Relaxed structures from a DFT study of randomly placed Ti atoms on Mo sites in Mo (Im-3m); 6.0 per 100 lattice sites

They can include metastable forms, forms that only their symmetry keeps from distorting, and reference structures, such as a clean host or a free molecule. Many lattices were held, and may come from another functional. Learned potentials proposed many of the starting structures, and made any amorphous part.

A periodic cell (188 Mo and 12 Ti atoms), relaxed in PBEsol with the lattice free:
200
Lattice="-3.1103 -6.2414 -12.4801 3.1223 -12.4767 6.2341 -14.0607 -1.5536 4.6929" pbc="T T T"
Mo -4.675 -7.814 -10.922
Mo -6.247 -9.356 -9.352
Mo -6.23 -6.248 -9.35
Mo -3.108 -6.247 -9.369
Mo -3.111 -9.358 -9.35
Mo -1.549 -14.036 -7.805
Mo -7.797 -10.929 -7.794
Mo -4.671 -10.913 -7.812
Mo -1.548 -10.921 -7.798
Mo -14.044 -7.806 -7.785
Mo -10.916 -7.795 -7.803
Mo -7.798 -7.803 -7.797
Mo -4.68 -7.791 -7.8
Mo -1.556 -7.805 -7.806
Mo -4.678 -4.671 -7.797
Mo -3.103 -15.588 -6.264
Mo -3.117 -6.242 -6.25
Mo -6.236 -15.594 -6.24
Mo -12.485 -12.486 -6.226
Mo -9.364 -12.47 -6.232
Mo -6.226 -12.469 -6.227
Mo -3.11 -12.472 -6.242
Mo -12.48 -9.356 -6.224
Mo -9.361 -9.358 -6.24
Mo -6.242 -9.355 -6.237
Mo -3.117 -9.361 -6.23
Mo -15.615 -9.348 -6.228
Mo -12.498 -6.239 -6.237
Mo -9.358 -6.241 -6.234
Mo -6.236 -6.242 -6.232
Mo -7.783 -17.16 -4.677
Ti -4.675 -17.153 -4.68
Mo -1.567 -17.161 -4.683
Mo -4.677 -14.053 -4.675
Mo -14.044 -14.03 -4.674
Mo -10.927 -14.026 -4.674
Mo -7.802 -14.035 -4.692
Mo -1.553 -14.041 -4.679
Mo -14.044 -10.914 -4.685
Mo -10.917 -10.915 -4.678
Mo -7.799 -10.912 -4.672
Mo -4.675 -10.93 -4.679
Mo -1.556 -10.923 -4.686
Mo -14.05 -7.791 -4.665
Mo -10.926 -7.79 -4.686
Mo -7.804 -7.796 -4.683
Mo -4.679 -7.8 -4.673
Mo -1.556 -7.802 -4.684
Mo -7.809 -4.674 -4.684
Mo -4.68 -4.683 -4.679
Mo -1.557 -4.678 -4.673
Mo -9.364 -18.708 -3.123
Mo -6.247 -18.721 -3.118
Mo -12.486 -15.589 -3.113
Mo -9.369 -15.6 -3.118
Mo -6.255 -15.588 -3.111
Mo -3.122 -15.599 -3.125
Mo 0.014 -15.611 -3.134
Mo -12.486 -12.467 -3.105
Mo -9.366 -12.483 -3.113
Mo -6.25 -12.471 -3.11
Mo -3.13 -12.469 -3.13
Mo 0.012 -12.474 -3.123
Mo -12.492 -9.353 -3.103
Mo -9.371 -9.363 -3.109
Mo -6.243 -9.353 -3.117
Mo -3.112 -9.358 -3.11
Mo 0.008 -9.352 -3.118
Mo -15.617 -6.239 -3.108
Mo -12.497 -6.245 -3.105
Mo -9.364 -6.239 -3.096
Mo -6.244 -6.235 -3.114
Mo -3.125 -6.243 -3.128
Mo -6.243 -3.121 -3.109
Mo -3.126 -3.11 -3.122
Mo -14.048 -20.253 -1.551
Mo -14.045 -17.15 -1.552
Mo -10.927 -17.156 -1.554
Mo -4.68 -17.16 -1.576
Ti -1.575 -14.054 -1.58
Mo -14.055 -14.038 -1.558
Mo -10.924 -14.044 -1.553
Mo -7.8 -14.041 -1.565
Mo -4.677 -14.039 -1.552
Mo -10.93 -10.927 -1.559
Mo -7.798 -10.923 -1.556
Mo -4.68 -10.916 -1.559
Mo -1.56 -10.921 -1.569
Mo -14.057 -7.786 -1.553
Mo -10.944 -7.797 -1.569
Mo -7.79 -7.793 -1.573
Mo -4.669 -7.796 -1.55
Mo -1.549 -7.786 -1.564
Mo -14.052 -4.678 -1.551
Mo -10.935 -4.671 -1.564
Mo -7.8 -4.666 -1.558
Mo -4.672 -4.678 -1.559
Ti -1.562 -4.674 -1.55
Mo -1.564 -1.564 -1.558
Mo -7.805 -17.155 -1.547
Mo -14.054 -10.911 -1.55
Mo -12.503 -18.703 0.01
Mo -12.493 -15.591 0.007
Mo -9.374 -15.587 -0.001
Mo -6.241 -15.588 -0.002
Mo -3.124 -15.606 0.009
Mo 0.012 -15.595 -0.004
Mo -12.5 -12.477 0.011
Mo -9.371 -12.458 0.009
Mo -6.244 -12.475 0.004
Mo -3.115 -12.47 0.005
Ti 0.016 -12.472 0.007
Mo -6.249 -9.356 0.002
Mo -3.119 -9.361 -0.004
Mo 0.001 -9.377 0.011
Mo -12.486 -9.349 0.022
Ti -9.367 -9.338 0.005
Mo -3.137 -6.259 -0.001
Mo 0.018 -6.256 -0.004
Mo -12.483 -6.228 0.007
Ti -9.37 -6.246 0.009
Mo -6.264 -6.236 0
Mo -9.375 -3.132 0.008
Mo -6.255 -3.12 0.004
Mo -3.143 -3.109 0.003
Mo 0.024 -3.099 -0.004
Ti -7.804 -17.156 1.562
Mo -10.917 -17.144 1.571
Mo -10.925 -14.033 1.563
Mo -7.804 -14.047 1.558
Mo -4.683 -14.03 1.567
Mo -1.56 -14.046 1.558
Mo 1.572 -14.042 1.564
Mo -10.935 -10.927 1.57
Mo -7.799 -10.922 1.571
Mo -4.682 -10.916 1.554
Mo -1.57 -10.911 1.565
Mo -14.055 -7.791 1.561
Mo -10.945 -7.799 1.587
Mo -7.794 -7.794 1.583
Mo -4.674 -7.796 1.569
Mo -1.56 -7.776 1.553
Mo -14.058 -4.669 1.554
Mo -10.936 -4.671 1.583
Mo -7.799 -4.673 1.572
Mo -4.671 -4.677 1.564
Ti -1.567 -4.678 1.553
Mo -7.812 -1.564 1.567
Mo -4.688 -1.547 1.56
Mo -12.496 -15.592 3.124
Mo -9.371 -15.594 3.133
Mo -6.24 -15.578 3.126
Mo -12.484 -12.458 3.118
Mo -9.365 -12.473 3.14
Mo -6.247 -12.468 3.117
Mo -3.127 -12.484 3.12
Mo -0.001 -12.46 3.107
Mo -12.493 -9.354 3.136
Mo -9.381 -9.356 3.118
Mo -6.257 -9.361 3.121
Mo -3.105 -9.368 3.106
Ti 0 -9.354 3.115
Mo 0.01 -6.252 3.125
Mo -12.509 -6.248 3.124
Mo -9.371 -6.236 3.113
Mo -6.255 -6.235 3.116
Mo -3.123 -6.238 3.125
Mo -12.507 -3.117 3.124
Mo -9.372 -3.101 3.123
Mo -6.256 -3.123 3.12
Mo -10.941 -14.04 4.684
Mo -7.797 -14.031 4.678
Mo -4.676 -14.028 4.685
Mo -1.558 -14.041 4.68
Mo -10.936 -10.902 4.68
Mo -7.805 -10.905 4.681
Mo -4.684 -10.904 4.675
Mo -1.563 -10.924 4.7
Mo 1.567 -10.924 4.686
Mo -10.927 -7.781 4.699
Mo -7.799 -7.791 4.694
Ti -4.686 -7.796 4.678
Mo -1.581 -7.794 4.684
Ti -10.928 -4.677 4.689
Mo -7.821 -4.674 4.687
Mo -9.375 -15.584 6.248
Ti -9.363 -12.476 6.248
Mo -6.261 -12.48 6.237
Mo -3.127 -12.48 6.231
Mo 0.008 -12.473 6.233
Mo -9.378 -9.369 6.245
Mo -6.259 -9.358 6.248
Mo -12.494 -9.34 6.239
Mo -12.471 -12.466 6.25
Mo -12.517 -6.233 6.258
Mo -10.935 -14.043 7.819
Mo -7.805 -14.03 7.808
Mo -10.953 -10.912 7.809
Mo -7.803 -10.899 7.804
Mo -9.374 -12.472 9.359

A periodic cell (188 Mo and 12 Ti atoms), relaxed in PBEsol with the lattice free:
200
Lattice="0.0079 -6.2433 -12.4976 -12.4955 -6.2388 3.1301 -6.2352 12.4652 -6.2343" pbc="T T T"
Mo -7.799 4.666 -17.172
Mo -15.58 -0.014 -15.598
Mo -6.232 -0.004 -15.609
Mo -3.113 -0.007 -15.612
Mo -12.476 3.087 -15.597
Mo -9.346 3.096 -15.602
Mo -6.223 3.111 -15.612
Mo -6.228 6.228 -15.61
Mo -7.794 -1.56 -14.054
Mo -4.672 -1.579 -14.053
Mo -4.67 1.547 -14.051
Mo -7.795 1.552 -14.055
Mo -17.169 -1.574 -14.041
Mo -14.049 -1.576 -14.04
Mo -10.913 -1.574 -14.039
Mo -17.162 1.542 -14.047
Mo -10.912 1.548 -14.031
Mo -14.038 1.552 -14.038
Mo -10.916 4.664 -14.049
Mo -7.789 4.671 -14.042
Mo -4.67 4.665 -14.05
Mo -12.491 -6.246 -12.482
Mo -3.119 -6.242 -12.49
Mo -15.594 -3.128 -12.495
Mo -12.474 -3.134 -12.488
Mo -9.365 -3.123 -12.496
Mo -6.246 -3.132 -12.488
Mo -3.106 -3.116 -12.496
Mo -15.606 -0.014 -12.478
Mo -12.48 -0.012 -12.494
Mo -9.356 -0.012 -12.487
Mo -6.232 -0.008 -12.487
Mo -3.109 -0.006 -12.494
Mo -15.599 3.099 -12.482
Mo -12.479 3.11 -12.477
Mo -9.361 3.107 -12.48
Mo -6.237 3.109 -12.487
Mo -9.354 6.224 -12.477
Mo -6.24 6.222 -12.493
Mo -14.045 -7.804 -10.926
Mo -10.921 -7.816 -10.939
Mo -7.794 -7.807 -10.916
Ti -4.663 -7.811 -10.909
Mo -14.04 -4.691 -10.931
Mo -10.924 -4.69 -10.926
Mo -7.812 -4.687 -10.925
Mo -4.671 -4.692 -10.942
Mo -1.55 -4.689 -10.934
Mo -14.046 -1.568 -10.916
Mo -10.92 -1.573 -10.922
Mo -7.795 -1.573 -10.936
Mo -4.674 -1.565 -10.93
Mo -1.555 -1.579 -10.942
Mo -17.17 1.546 -10.906
Mo -14.041 1.55 -10.915
Mo -10.917 1.546 -10.915
Mo -7.792 1.55 -10.927
Mo -4.675 1.552 -10.926
Mo -14.045 4.668 -10.915
Mo -10.921 4.662 -10.924
Mo -7.799 4.663 -10.92
Mo -4.675 4.684 -10.916
Mo -7.78 7.775 -10.921
Mo -12.483 -9.361 -9.355
Mo -9.352 -9.351 -9.36
Mo -12.484 -6.247 -9.361
Mo -9.366 -6.246 -9.367
Mo -6.244 -6.239 -9.369
Mo -3.109 -6.239 -9.355
Mo -15.607 -3.13 -9.365
Mo -12.481 -3.131 -9.363
Mo -9.354 -3.136 -9.376
Mo -6.237 -3.122 -9.363
Mo -3.118 -3.13 -9.375
Mo -15.603 -0.013 -9.365
Mo -12.483 -0.012 -9.359
Mo -9.36 -0.008 -9.363
Mo -6.238 -0.012 -9.363
Mo -3.118 -0.013 -9.372
Mo -15.596 3.12 -9.353
Mo -12.479 3.106 -9.355
Mo -9.364 3.118 -9.353
Mo -6.242 3.1 -9.368
Mo -9.366 6.242 -9.357
Mo -6.246 6.225 -9.363
Mo -6.255 9.361 -9.353
Mo -12.488 6.228 -9.337
Mo -10.926 -7.802 -7.805
Mo -7.806 -7.807 -7.805
Mo -14.05 -4.691 -7.798
Mo -10.923 -4.684 -7.804
Mo -7.798 -4.692 -7.801
Mo -4.68 -4.685 -7.811
Mo -1.564 -4.685 -7.817
Mo -14.045 -1.57 -7.794
Mo -10.923 -1.566 -7.803
Mo -7.798 -1.573 -7.81
Mo -4.676 -1.568 -7.808
Mo -1.552 -1.567 -7.813
Ti -17.165 1.549 -7.798
Mo -14.059 1.546 -7.786
Mo -10.928 1.546 -7.799
Mo -7.802 1.552 -7.808
Mo -4.674 1.559 -7.801
Mo -17.167 4.649 -7.796
Mo -14.048 4.667 -7.799
Mo -10.913 4.658 -7.806
Mo -7.785 4.674 -7.799
Ti -4.677 4.67 -7.804
Mo -10.923 7.782 -7.797
Mo -7.795 7.782 -7.786
Mo 0.001 -3.118 -6.257
Mo -3.119 -0.005 -6.253
Mo -12.489 -9.365 -6.245
Mo -12.487 -6.24 -6.233
Mo -9.36 -6.247 -6.243
Mo -6.235 -6.233 -6.236
Mo -15.602 -3.136 -6.239
Mo -12.481 -3.118 -6.237
Mo -9.366 -3.127 -6.24
Mo -6.248 -3.115 -6.237
Mo -3.124 -3.118 -6.232
Mo -15.593 -0.01 -6.236
Mo -12.478 -0.008 -6.243
Mo -9.359 -0.005 -6.23
Mo -6.231 -0.011 -6.243
Mo -15.602 3.113 -6.222
Mo -12.481 3.115 -6.232
Mo -9.365 3.116 -6.232
Mo -6.244 3.103 -6.237
Mo -3.111 3.105 -6.235
Mo -15.598 6.223 -6.236
Ti -12.479 6.229 -6.222
Mo -9.373 6.229 -6.236
Mo -6.251 6.239 -6.232
Mo -9.348 9.34 -6.249
Mo -6.231 9.347 -6.234
Mo -6.238 12.454 -6.242
Mo -10.929 -7.799 -4.682
Mo -14.042 -4.683 -4.674
Mo -10.926 -4.689 -4.679
Mo -7.812 -4.677 -4.674
Mo -4.691 -4.686 -4.692
Mo -14.066 -1.567 -4.672
Mo -10.936 -1.57 -4.673
Mo -7.795 -1.562 -4.685
Mo -4.69 -1.559 -4.69
Mo -1.568 -1.563 -4.696
Mo -17.166 1.541 -4.684
Mo -14.042 1.541 -4.669
Mo -10.926 1.553 -4.686
Mo -7.794 1.567 -4.696
Mo -4.68 1.55 -4.671
Mo -1.569 1.561 -4.694
Mo -14.057 4.649 -4.674
Mo -17.165 4.672 -4.662
Mo -10.904 4.658 -4.672
Mo -7.79 4.675 -4.674
Mo -4.672 4.668 -4.689
Mo -14.071 7.795 -4.673
Mo -10.907 7.811 -4.666
Mo -7.789 7.786 -4.677
Mo -4.677 7.793 -4.68
Mo -12.495 -6.248 -3.101
Mo -9.376 -6.237 -3.121
Mo -12.491 -3.137 -3.122
Mo -9.352 -3.123 -3.11
Mo -6.231 -3.121 -3.118
Ti -3.135 -3.126 -3.116
Mo -15.609 0 -3.103
Mo -12.482 -0.004 -3.124
Ti -9.359 0.008 -3.132
Mo -6.257 -0.005 -3.115
Mo -3.105 -0.018 -3.13
Mo -15.613 3.116 -3.116
Mo -12.491 3.124 -3.113
Mo -9.365 3.101 -3.114
Mo -6.245 3.129 -3.124
Mo -3.12 3.126 -3.125
Ti -12.477 6.227 -3.119
Mo -9.37 6.222 -3.114
Mo -7.808 -4.679 -1.564
Mo -1.556 -1.564 -1.555
Mo -14.057 1.544 -1.556
Mo -10.938 1.549 -1.551
Mo -7.794 1.571 -1.565
Ti -4.667 1.577 -1.576
Mo -1.565 1.563 -1.558
Mo -10.928 -4.67 -1.547
Mo -14.041 -1.573 -1.544
Ti -10.951 -1.572 -1.542
Mo -7.832 -1.575 -1.547
Mo -4.688 -1.546 -1.547
Ti -12.499 -6.256 -0.006
Mo -12.502 -3.137 0.01
Mo -9.36 -3.12 0.018
Mo -6.246 -3.126 -0.001
Mo -9.357 0.004 -0.001
Ti -6.271 -0.006 0.004
Ti -10.927 -4.67 1.588

A periodic cell (188 Mo and 12 Ti atoms), relaxed in PBEsol with the lattice free:
200
Lattice="-0.0015 12.4764 6.2398 0.0006 6.2338 -12.4705 -15.6186 0.0011 0.0014" pbc="T T T"
Mo -3.121 6.235 -12.465
Mo -14.047 7.782 -10.922
Mo -10.925 7.793 -10.909
Mo -7.804 7.797 -10.919
Mo -4.683 7.808 -10.911
Mo -1.564 7.784 -10.925
Mo -15.61 6.239 -9.351
Mo -9.382 6.226 -9.352
Mo -3.119 6.231 -9.358
Ti -15.601 9.335 -9.375
Mo -3.121 9.338 -9.351
Mo -9.38 9.35 -9.352
Mo -12.495 6.234 -9.349
Mo -6.251 6.235 -9.346
Mo -12.507 9.356 -9.341
Mo -6.26 9.353 -9.343
Mo -15.61 12.469 -9.345
Mo -9.377 12.472 -9.347
Mo -6.258 12.478 -9.334
Mo -14.065 4.671 -7.803
Mo -10.93 4.689 -7.797
Mo -7.811 4.675 -7.799
Mo -4.677 4.67 -7.801
Mo -1.561 4.68 -7.789
Mo -14.047 7.782 -7.794
Mo -10.932 7.802 -7.794
Mo -7.812 7.805 -7.801
Mo -4.682 7.802 -7.798
Mo -1.565 7.798 -7.791
Mo -14.049 10.906 -7.787
Mo -10.928 10.912 -7.788
Mo -7.807 10.92 -7.793
Mo -4.675 10.919 -7.801
Ti -1.587 10.908 -7.794
Mo -14.051 14.032 -7.796
Mo -10.922 14.022 -7.798
Mo -7.803 14.029 -7.799
Mo -4.691 14.031 -7.79
Mo -1.572 14.022 -7.79
Mo -15.607 3.115 -6.226
Mo -9.385 3.113 -6.229
Mo -6.253 3.129 -6.239
Mo -3.123 3.121 -6.233
Mo -12.498 6.233 -6.234
Mo -9.362 6.236 -6.232
Ti -6.246 6.241 -6.243
Mo -3.131 6.239 -6.249
Mo -0.006 6.233 -6.235
Mo -6.253 9.348 -6.229
Mo -3.136 9.347 -6.227
Mo -15.611 9.359 -6.239
Mo -12.486 9.363 -6.229
Mo -9.373 9.356 -6.235
Ti -15.591 12.476 -6.227
Mo -12.507 12.485 -6.238
Mo -9.377 12.475 -6.22
Mo -6.253 12.468 -6.228
Mo -3.129 12.474 -6.223
Mo -15.598 15.588 -6.234
Ti -12.484 15.591 -6.224
Mo -9.385 15.596 -6.23
Mo -6.257 15.582 -6.229
Mo -3.133 15.603 -6.232
Mo -12.502 18.701 -6.225
Mo -6.247 18.698 -6.229
Mo -14.062 4.688 -4.678
Mo -10.928 4.683 -4.673
Mo -7.811 4.672 -4.671
Mo -4.68 4.677 -4.66
Mo -1.562 4.686 -4.677
Mo -14.061 7.803 -4.68
Mo -10.94 7.794 -4.681
Mo -7.815 7.794 -4.667
Mo -4.675 7.811 -4.667
Mo -1.557 7.792 -4.671
Mo -14.05 10.909 -4.659
Mo -10.935 10.903 -4.678
Mo -7.801 10.909 -4.677
Mo -4.688 10.921 -4.681
Mo -1.57 10.915 -4.675
Mo -14.066 14.036 -4.659
Mo -10.929 14.032 -4.676
Mo -7.795 14.04 -4.679
Mo -4.669 14.031 -4.675
Ti -1.574 14.049 -4.655
Mo -1.565 17.141 -4.669
Mo -14.061 17.155 -4.669
Mo -10.926 17.159 -4.669
Mo -7.806 17.158 -4.672
Mo -4.688 17.158 -4.676
Mo -15.617 3.124 -3.105
Mo -12.493 3.116 -3.129
Mo -9.371 3.127 -3.112
Mo -6.256 3.111 -3.123
Mo -3.12 3.115 -3.125
Mo -15.609 6.236 -3.118
Mo -12.496 6.24 -3.103
Mo -9.383 6.236 -3.114
Mo -6.264 6.237 -3.143
Mo -3.104 6.241 -3.136
Mo -15.616 9.353 -3.112
Mo -12.502 9.362 -3.123
Mo -9.378 9.359 -3.115
Mo -6.251 9.366 -3.119
Mo -3.115 9.364 -3.122
Mo -15.603 12.475 -3.113
Mo -12.479 12.474 -3.117
Ti -9.378 12.479 -3.113
Mo -6.263 12.48 -3.114
Mo -3.131 12.477 -3.099
Mo -12.496 15.589 -3.115
Mo -9.372 15.584 -3.107
Mo -6.253 15.593 -3.116
Mo -3.137 15.603 -3.101
Mo -0.001 15.601 -3.102
Mo -14.059 1.558 -1.555
Mo -10.935 1.558 -1.551
Mo -7.81 1.563 -1.559
Mo -4.683 1.573 -1.557
Mo -1.56 1.562 -1.56
Mo -14.066 4.671 -1.565
Mo -10.925 4.67 -1.56
Mo -7.796 4.68 -1.56
Mo -1.574 4.678 -1.562
Mo -14.066 7.806 -1.562
Mo -10.923 7.795 -1.564
Mo -7.792 7.79 -1.55
Ti -4.687 7.792 -1.557
Mo -1.579 7.795 -1.552
Mo -14.063 10.924 -1.554
Mo -7.806 10.909 -1.551
Mo -4.678 10.908 -1.566
Mo -1.558 10.917 -1.551
Mo -4.684 14.028 -1.554
Mo -1.568 14.039 -1.56
Ti -4.686 4.695 -1.539
Mo -10.945 10.911 -1.549
Mo -14.066 14.029 -1.549
Mo -10.932 14.037 -1.548
Mo -7.798 14.037 -1.546
Mo -9.373 0.007 0.002
Mo -0.004 0.003 0.001
Mo -15.613 3.12 0.009
Mo -12.496 3.127 0.004
Mo -9.377 3.122 0.001
Mo -6.264 3.101 -0.001
Mo -3.111 3.101 -0.005
Mo -15.597 6.235 0.001
Ti -12.5 6.234 0.009
Mo -9.397 6.237 0.002
Mo -6.277 6.25 0.011
Mo -3.093 6.246 0.009
Mo -15.617 9.353 0.002
Mo -12.493 9.35 0.002
Mo -9.372 9.352 0.001
Mo -6.257 9.374 0.006
Mo -3.119 9.369 0.007
Mo -12.498 12.484 0.001
Mo -9.373 12.47 -0.007
Mo -6.247 12.484 0.004
Mo -3.125 12.482 0.011
Mo -0.002 12.47 0.004
Ti -12.494 15.592 -0.003
Mo -14.058 4.675 1.555
Mo -10.921 4.674 1.57
Mo -7.793 4.683 1.556
Ti -4.692 4.674 1.551
Mo -1.585 4.685 1.56
Mo -14.07 7.801 1.568
Mo -10.93 7.804 1.565
Mo -7.805 7.796 1.559
Mo -4.677 7.777 1.557
Mo -1.563 7.796 1.561
Mo -14.057 10.912 1.559
Mo -10.933 10.917 1.56
Mo -7.809 10.913 1.563
Mo -4.686 10.911 1.559
Mo -1.563 10.91 1.564
Mo -14.065 14.031 1.573
Mo -10.923 14.031 1.577
Mo -7.802 14.034 1.569
Mo -4.689 14.03 1.559
Mo -1.574 14.042 1.565
Mo -12.493 6.237 3.111
Mo -3.13 6.246 3.125
Mo -12.504 9.352 3.14
Mo -9.377 9.356 3.116
Mo -6.246 9.355 3.124
Mo -3.119 9.354 3.123
Mo -0.001 9.352 3.112
Mo -15.612 12.476 3.126
Mo -12.497 12.472 3.124
Mo -9.383 12.482 3.12
Mo -6.254 12.472 3.122
Mo -3.121 12.471 3.129
Mo -14.065 10.921 4.677
Mo -10.928 10.918 4.673
Mo -7.802 10.914 4.682
Mo -4.679 10.913 4.683
Mo -1.566 10.915 4.682
